Computed values

WC run on Hg, (101) film, about 12 Å thick, with Cd for the outermost Hg finished: average DOS within approximately ±0.2 eV of the Fermi level = 0.313 states/eV per atom
r2SCAN run on Mo₂NbTi (No. 44) finished: average DOS within approximately ±0.2 eV of the Fermi level = 0.818 states/eV per atom, Fermi-surface average of vF = 4.316 10⁵ m/s
LDA run on TiGeSi(001) (No. 15), 4.3-Å-thick slab finished: average DOS within approximately ±0.2 eV of the Fermi level = 0.801 states/eV per atom
PW91 run on FeLaSi, (100) film, thickness ≈ 8 Å, indices referred to the ordered cell finished: average DOS within approximately ±0.2 eV of the Fermi level = 1.188 states/eV per atom
SCAN run on W₃Ge₂Si₄(010) (No. 12), 6.8-Å-thick slab finished: average DOS within approximately ±0.2 eV of the Fermi level = 0.668 states/eV per atom
r2SCAN run on InYN₂(110) (No. 123), 7.2-Å-thick slab (remark: doubtful) finished: average DOS within approximately ±0.2 eV of the Fermi level = 0.057 states/eV per atom
PBEsol run on hexagonal close-packed rhenium(0001), 11.1-Å-thick slab finished: average DOS within approximately ±0.2 eV of the Fermi level = 0.830 states/eV per atom
PBEsol run on ZrTiN2 (Pmmn), (010) surface, 6.7 Å film finished: average DOS within approximately ±0.2 eV of the Fermi level = 0.384 states/eV per atom
LDA run on HfSTe (P3m1), sheet, 1 layer finished: average DOS within approximately ±0.2 eV of the Fermi level = 0.250 states/eV per atom
PBE run on NiFeB₂(010) (No. 38), 7.3-Å-thick slab finished: average DOS within approximately ±0.2 eV of the Fermi level = 0.560 states/eV per atom, spin polarisation near the Fermi level = -14.56 %, maximum local spin moment = 2.085 μB
PBEsol run on CrB-type nickel monoboride(001), 7.4-Å-thick slab finished: average DOS within approximately ±0.2 eV of the Fermi level = 0.337 states/eV per atom
WC run on Cu₂SrSb₂(110) (No. 129), 9.0-Å-thick slab finished: average DOS within approximately ±0.2 eV of the Fermi level = 0.429 states/eV per atom